Computed values

A surface O atom (bonded to Ga and In, and to Zr of the adsorbate; 0.4 Å below the adsorbate-free surface's top heavy atom) beside the adsorbed product of the step O-Zr(C5H5)(NMe2)2* + H2O → O-Zr(C5H5)(NMe2)(OH)* + HNMe2 (earlier: ZrCp(NMe2)3 binds at O-H and loses NMe2 as HNMe2) on amorphous InGaZnO4 with 6.9 OH per nm² (coverage 0.86 per nm²) was studied in r²SCAN+rVV10 (remark: one small patch, and a learned potential made the glass; the surface is metastable, as it has a lower form; the product may have lower forms), where its length of the O–Ga bond equals 1.92 Å, its length of the O–In bond equals 2.07 Å and its O–Zr bond length to the adsorbate equals 2.08 Å.
An O atom (bonded to Ga and As of the surface) of adsorbed atomic O on bare GaAs (110) substrate (coverage 0.74 per nm²) was studied in r²SCAN+rVV10 (remark: a bond of the surface opens), where its oxygen–gallium bond distance to the surface equals 1.80 Å, its oxygen–arsenic bond distance to the surface equals 1.80 Å and its Δz above the uppermost heavy atom of the adsorbate-free surface equals 0.4 Å.